amorphous In-Ga oxide (In:Ga = 1:2), In atom (bonded to 6 O at 2.05 to 2.26 Å), defect-free, quenched sample 3; HSE06 on r2SCAN geometries (remark: such values missed their lab check, which had only other elements; a learned potential made the glass); ¹¹⁵In quadrupole coupling C_Q (eQV_zz/h) -200 MHz
amorphous mixed oxide of indium, gallium and zinc in the atomic proportions 1:4:1, In atom (bonded to 5 O; 3.67 Å from the defect) at an O vacancy holding one H (charge +1; as H on metal; the missing O was bonded to 3 Ga; nearest metals Ga at 1.8 Å, Ga at 2.0 Å, Ga at 2.5 Å, Ga at 3.4 Å and In at 3.6 Å); LAK on r2SCAN geometries (remark: such values missed their lab check, which had only other elements; a learned potential made the glass); ¹¹⁵In quadrupole coupling C_Q (eQV_zz/h) -301 MHz
amorphous mixed oxide of indium, gallium and zinc in the atomic proportions 3:2:1, In atom (bonded to 5 O and 1 H; to 6 O without the defect; 2.36 Å from the defect) at an O vacancy holding one H (charge +1; as H on metal; the missing O was bonded to 3 In; nearest metals In at 2.0 Å, In at 2.5 Å, In at 3.2 Å, In at 3.3 Å and Ga at 3.5 Å); r2SCAN (remark: such values missed their lab check, which had only other elements; a learned potential made the glass); ¹¹⁵In quadrupole coupling C_Q (eQV_zz/h) 224 MHz; electric field gradient asymmetry parameter 0.82
amorphous mixed oxide of indium, gallium and zinc in the atomic proportions 5:1:6, In atom (bonded to 6 O at 2.07 to 2.34 Å), defect-free quenched configuration #7; HSE06 on r2SCAN geometries (remark: such values missed their lab check, which had only other elements; a learned potential made the glass); ¹¹⁵In quadrupole coupling C_Q (eQV_zz/h) 196 MHz
amorphous mixed oxide of indium, gallium and zinc in the atomic proportions 4:1:1, In atom (bonded to 5 O; to 6 O without the defect; 2.38 Å from the defect) at an O vacancy (charge 0; the missing O was bonded to 2 In, 1 Ga and 1 Zn; nearest metals Zn at 1.7 Å, Ga at 1.7 Å, In at 2.4 Å, In at 2.4 Å and Ga at 3.3 Å); HSE06 on r2SCAN geometries (remark: such values missed their lab check, which had only other elements; a learned potential made the glass; the sign means little, as η is near 1); ¹¹⁵In quadrupole coupling C_Q (eQV_zz/h) -151 MHz
non-crystalline In-Ga oxide of metal composition In:Ga = 1:5, In atom (with a share of the trapped electrons; neighbours O at 2.12, 2.13, 2.13 and 2.51 Å; nearest metal Ga at 2.53 Å; 3.01 Å from the defect) at interstitial H (charge -1; as a hydroxyl; nearest metals Ga at 2.2 Å, Ga at 2.4 Å, In at 2.7 Å, In at 3.0 Å and Ga at 3.2 Å); HSE06 on r2SCAN geometries (remark: such values missed their lab check, which had only other elements; a learned potential made the glass; metals trap two of the electrons, and in HSE06 such forms are almost never as stable as charge +1; includes a lasting rearrangement of the glass); ¹¹⁵In quadrupole coupling C_Q (eQV_zz/h) -307 MHz; electric field gradient asymmetry parameter 0.23
non-crystalline In-Zn oxide of metal composition In:Zn = 5:1, In atom (neighbours O at 2.10, 2.17, 2.20 and 2.23 Å; H at 1.75 Å; nearest metal In at 3.02 Å; 1.75 Å from the defect) at an O vacancy holding one H (charge -1; as H on metal; the missing O was bonded to 4 In; nearest metals In at 1.9 Å, In at 2.0 Å, In at 2.3 Å, In at 2.9 Å and Zn at 3.7 Å); LAK on r2SCAN geometries (remark: such values missed their lab check, which had only other elements; a learned potential made the glass; it may ionize in a larger cell; metals trap two of the electrons, and in HSE06 such forms are almost never as stable as charge +1); ¹¹⁵In quadrupole coupling C_Q (eQV_zz/h) -400 MHz; electric field gradient asymmetry parameter 0.32
amorphous In-Ga-Zn oxide (In:Ga:Zn = 2:3:1), In atom (bonded to 5 O; 2.74 Å from the defect) at an O vacancy holding two H (charge +2; as one H on metal and a hydroxyl; the missing O was bonded to 2 In and 2 Ga; nearest metals Ga at 1.9 Å, Ga at 2.4 Å, In at 2.5 Å, In at 3.0 Å and In at 3.4 Å); r2SCAN (remark: such values missed their lab check, which had only other elements; a learned potential made the glass); ¹¹⁵In quadrupole coupling C_Q (eQV_zz/h) 227 MHz; electric field gradient asymmetry parameter 0.58
non-crystalline In-Ga oxide of metal composition In:Ga = 2:1, In atom (bonded to 4 O; to 5 O without the defect; 2.23 Å from the defect) at an O vacancy with one H 4.3 Å away (charge -1; as H on metal; the missing O was bonded to 2 In and 1 Ga; the metals nearest to the vacant site are In at 1.8 Å, In at 2.0 Å, In at 2.2 Å, In at 2.3 Å and In at 3.8 Å); LAK on r2SCAN geometries (remark: such values missed their lab check, which had only other elements; a learned potential made the glass; it may ionize in a larger cell; metals trap two of the electrons, and in HSE06 such forms are almost never as stable as charge +1); ¹¹⁵In quadrupole coupling C_Q (eQV_zz/h) 235 MHz
non-crystalline In-Zn oxide of metal composition In:Zn = 2:1, In atom (bonded to 6 O at 2.08 to 2.42 Å), defect-free quenched configuration #5; HSE06 on r2SCAN geometries (remark: such values missed their lab check, which had only other elements; a learned potential made the glass); ¹¹⁵In quadrupole coupling C_Q (eQV_zz/h) -166 MHz
amorphous mixed oxide of indium, gallium and zinc in the atomic proportions 10:1:1, In atom (bonded to 5 O; 3.03 Å from the defect) at interstitial H (charge +1; as a hydroxyl; nearest metals Zn at 2.5 Å, In at 2.8 Å, In at 2.9 Å, In at 2.9 Å and In at 3.0 Å); HSE06 on r2SCAN geometries (remark: such values missed their lab check, which had only other elements; a learned potential made the glass; the sign means little, as η is near 1); ¹¹⁵In quadrupole coupling C_Q (eQV_zz/h) -202 MHz
amorphous mixed oxide of indium, gallium and zinc in the atomic proportions 2:1:2, In atom (bonded to 6 O; 3.55 Å from the defect) at interstitial H (charge -1; as H on metal; nearest metals Zn at 1.6 Å, In at 1.9 Å, Ga at 3.4 Å, Zn at 3.5 Å and Zn at 3.5 Å); r2SCAN (remark: such values missed their lab check, which had only other elements; a learned potential made the glass; usually not the lowest form at this charge); ¹¹⁵In quadrupole coupling C_Q (eQV_zz/h) -297 MHz; electric field gradient asymmetry parameter 0.68